crystal & space group & theory & real permittivity ε′ at 633 nm & imaginary part of the dielectric function at 633 nm \\
\hline
BaSr2Zn3 & P4/mmm & r²SCAN & -7.0 & 11 \\